Computed values

| Compound | Space group | System | Functional | Remark | Result |
|---|---|---|---|---|---|
| Na3GaI4 | I4/mmm | Zn(Ga) defect, 1/4 substitution | r²SCAN | doubtful: the moment doesn't fit the electron count, so bands are partly filled on this k-mesh | theoretical widest band gap in the vicinity of the Fermi level 0.687 eV; theoretical E_LUMO − E_HOMO 0.000 eV |
| Ti3Pd3Ge2Si(10-10) surface | P-62m | 5.7 Å thick | r2SCAN+D3(BJ)+SOC | - | DOS near EF (about ±0.2 eV) 1.033 states/eV per atom |
| Cs2CuAuI6 | I4/mmm | neutral I vacancy (6-fold site), 30-atom cell | GGA-PBEsol | - | theoretical widest band gap in the vicinity of the Fermi level 0.920 eV; theoretical E_LUMO − E_HOMO 0.030 eV |
| Fr2AsCl5 | I4mm | neutral V(Fr) defect, vs. pure elements, 32 atoms/cell | HSE | doubtful: it includes the strain energy of another functional's geometry | defect formation energy 4.94 eV |
| Mg3NiO4 | Cmmm | - | GGA-PBEsol | - | transverse elastic wave velocity in the polycrystal 5.147 km s⁻¹; Debye characteristic temperature from elastic data 809.1 K |
| MgCd2CuO4 | Cmmm | - | HSE | - | net spin moment 0.12 μB/atom |
| Sr2CuO2ClBr | I4mm | K substituting for Sr (site 1 of 2), 1 in 10 | GGA-PBEsol | - | DOS near EF (about ±0.4 eV) 0.205 states/eV per atom |
| Fe2Co2Al(10-11) surface | R-3m | 9.9 Å thick | r²SCAN | - | net spin moment 1.78 μB/atom |